DFT results

r²SCAN + SOC gives Ta2MnSi3 (P63/mmc) an orbital moments (spins along a, Mn) of 0.030 μB.
r²SCAN + SOC predicts that VFeRhPd (P4mm, #99) has an orbital moments (spins along c, Fe) of 0.061 μB, an orbital moments (spins along a, V) of 0.001 μB and an orbital moments (spins along a, Fe) of 0.059 μB.
r²SCAN + SOC gives CrRhSe4 (C2/m, #12) an orbital moments (spins along [−0.30 0 1], Cr) of -0.014 μB, an orbital moments (spins along [−0.30 0 1], Rh) of 0.001 μB, an orbital moments (spins along b, Cr) of -0.016 μB and an orbital moments (spins along b, Rh) of 0.002 μB.
r²SCAN + SOC predicts that Sc4Co3Pt (Pmmm, #47) has an orbital moments (spins along c, Pt) of 0.022 μB.
r²SCAN + SOC predicts that BaCoZnP (P4/nmm, #129) has an orbital moments (spins along a, Co) of 0.007 μB.
r²SCAN + SOC predicts that CrFe2Ni6 (Fmmm) has an orbital moments (spins along a, Cr) of 0.001 μB, an orbital moments (spins along a, Fe) of 0.047 μB, an orbital moments (spins along c, Cr) of -0.011 μB and an orbital moments (spins along c, Fe) of 0.055 μB.
r²SCAN + SOC gives Mn2Ni3Si (P6_3/mmc, #194) an orbital moments (spins along c, Mn) of 0.015 μB and an orbital moments (spins along a, Mn) of 0.013 μB.
r²SCAN + SOC predicts that NiRhZn (P-3m1, #164) has an orbital moments (spins along c, Rh) of 0.014 μB and an orbital moments (spins along a, Rh) of 0.026 μB.
r²SCAN + SOC gives Fe8Cu (I4/mmm, #139) an orbital moments (spins along a, Cu) of 0.017 μB.
r²SCAN + SOC predicts that NaMnPdO4 (Imma, #74) has an orbital moments (spins along b, Mn) of -0.002 μB.
r²SCAN + SOC predicts that Co2Ir (C2/m, #12) has an orbital moments (spins along [1 0 0.89], Ir) of 0.065 μB and an orbital moments (spins along b, Ir) of 0.081 μB.
r²SCAN + SOC predicts that ScFe4B2 (Cmmm, #65) has an orbital moments (spins along b, Sc) of 0.000 μB, an orbital moments (spins along b, B) of -0.001 μB, an orbital moments (spins along a, Sc) of -0.008 μB and an orbital moments (spins along a, B) of -0.002 μB.